First-principles data

Pb6S5Se (C2/m), +3% biaxial strain in the (100) plane, other dimensions held by PBEsol (remark: doubtful: the gap is so narrow that the bands may be inverted) → electron effective mass m* 0.14 mₑ
InAl2Sb3 (P3m1), at 1.5 GPa by PBEsol (remark: doubtful) → electron effective mass m* 0.07 mₑ